DFT results

- methylated amorphous SiO2 as a model for SiOCH, with 2.8 Si–CH3 nm⁻² and 1.4 OH nm⁻², bis(cyclopentadienyl)dihydridomolybdenum adsorbed, at a gas pressure of 10 Pa, in a 1.45 nm² simulation cell: transition-state theory on HSE06-D3(BJ)//r2SCAN+rVV10 (remark: not checked against measurements; one patch of a glass that a learned potential made; the slab may have a lower form) log10(θ) at adsorption-desorption equilibrium for the intact molecule, 250 °C, reactions ignored -4.4
- W(110) (clean surface), tris(dimethylamino)silane adsorbed on a full inhibitor layer of (dimethylamino)trimethylsilane (bound by SiMe3(NMe2) → SiC5H14N* + ½ H2; 2.0 per nm²), less one molecule per cell,, at a gas pressure of 10 Pa, in a 1.48 nm² simulation cell: transition-state theory on optB88-vdW//r2SCAN+rVV10 (remark: not checked against measurements; with estimated vibrations) log10(θ) at adsorption-desorption equilibrium for the intact molecule, 250 °C, reactions ignored -3.8